Computed values

Task: estimate the DD-PBE0 on HSE06 geometries result for a Li dopant on a Ga site next to a Ca dopant on a Ga site in α-GaN (net charge -2, electron spin 1/2, roughly Cs local symmetry).
Answer: total calcium spin population 0.04 electrons, total gallium spin population -0.01 electrons, total lithium spin population 0.00 electrons and total nitrogen spin population 0.96 electrons

Task: estimate the r²SCAN on HSE06 geometries result for Ca on Hf's site next to W on Hf's site in monoclinic HfO2 (space group P21/c) (charge -2, spin 1, about C1 symmetry).
Answer: total calcium spin population 0.00 electrons, total hafnium spin population 0.10 electrons, total oxygen spin population 0.46 electrons and total tungsten spin population 1.45 electrons